DFT results

With PBEsol, we obtain for Ni2CuAl3 [P4mm] (uniaxial strain ∥ [001]: +2.4%, transverse dimensions constant) a density of states within about 0.2 eV of the Fermi energy of 0.350 states/eV per atom, a total energy per atom referenced to zero strain of 4.441 meV per atom and a uniaxial normal stress (compression negative) of 4.890 GPa. With LDA, we obtain for YLuAl2O6 [P-3m1] a theoretical band gap of 3.63 eV. Calculations on Al4N3P [Pm] (+1.5% biaxial strain in the (001) plane) with HSE06@PBE yield a theoretical smallest valence-to-conduction band gap at the same k-point of 1.426 eV. With r²SCAN+rVV10, we obtain for Ca2ScVO6 [I4/m] ((001)-plane biaxial strain: +2%) an average volume per atom of 11.7 Å³/atom. Calculations on Y2ScInN4 [I-4m2] ((001)-plane biaxial strain: +4.5%) with PBE yield a lattice constant a of 5.008 Å, a lattice parameter c of 9.189 Å, a mass density of 5.671 g/cm^3, an avg. NN distance rNN of 2.271 Å, a shortest N–neighbor distance in the first coordination shell of 2.205 Å and a maximum first-shell bond length around nitrogen of 2.506 Å. Calculations on Sr3Zr3Co2Ni2 [Cm] ((100)-plane biaxial strain: +1%) with PBEsol yield a lattice constant a of 14.25 Å, a lattice parameter b of 3.638 Å, a lattice parameter c of 10.02 Å, a mass density of 5.538 g/cm^3, an avg. NN distance rNN of 2.580 Å and a shortest Sr–neighbor distance in the first coordination shell of 2.931 Å. With PBEsol, we obtain for K2BiSbO6 [R3] (-4.5% biaxial strain in the (10-10) plane) an average volume per atom of 15.6 Å³/atom. Calculations on InCu3O2 [P2] with PBE yield a lattice constant a of 4.685 Å, a lattice parameter b of 4.385 Å, a lattice parameter c of 9.647 Å, a mass density of 5.780 g/cm^3, an avg. NN distance rNN of 1.947 Å and a lattice parameter β (conventional cell) of 102.0 °. Calculations on bct C [I4/mmm] with HSE06 yield a theoretical band gap of 3.48 eV. Measurements on C (phase not stated) find a band gap of 5.5 eV (293 K, insulating carbon). Calculations on InGa3B4O12 [R32] with r²SCAN yield a theoretical smallest valence-to-conduction band gap at the same k-point of 3.464 eV. Calculations on Mn6FeNi7 [P4/mmm] ((001)-plane biaxial strain: -1.5%) with PBE yield a density of states within about 0.4 eV of the Fermi energy of 0.852 states/eV per atom, a spin polarization near the Fermi level of -52.25 %, a largest atomic spin magnetic moment of 3.530 μ_B and an average in-plane stress (tensile positive) of 0.353 GPa. With PBEsol, we obtain for LiSbTe2 [P-3m1] (-3% uniaxial strain along [0001], other dimensions held) a lowest optical phonon frequency at Γ (imaginary shown as negative) of 72.42 cm⁻¹. Calculations on half-Heusler ScPdSb [F-43m] with PBEsol yield an average volume per atom of 20.8 Å³/atom. Calculations on CoPdF4 [Cmmm] ((001)-plane biaxial strain: +1%) with PBE yield a net spin moment of 0.22 μ_B/atom. Calculations on Ti2WCN2 [P3m1] with MS2 yield a density of states within about 0.2 eV of the Fermi energy of 0.430 states/eV per atom. Calculations on Sn3GeO4 [P21] (-3% biaxial strain in the (010) plane) with rev-vdW-DF2 yield an average volume per atom of 17.2 Å³/atom.